First-principles data

Task: estimate the MACE-MPA-0 (machine-learned potential) result for V₂Fe₃Si (No. 194).
Answer: lowest optical phonon frequency at Γ (imaginary shown as negative) 67.61 1/cm

Task: estimate the HSE06 result for AgCdHgAlTe4 (I-4).
Answer: B0 42 GPa